Calculations on the barium mercury oxide BaHgO₂ in R-3m, rhombohedral with HSE06 yield a calculated VBM–CBM gap of 4.03 eV.